Simulation summary

We ran PBEsol on Si: silicon with 1 Pd and 2 H added, and 1 Si removed, in charge state −1, structure 0c2fb2 and found that its relative energy (starting structure = 0) is -1.94 eV. We ran PBEsol on HfO2: monoclinic HfO2 with 2 Al added, and 2 Hf and 1 O removed, structure 68575a and found that its relative energy (starting structure = 0) is -0.79 eV.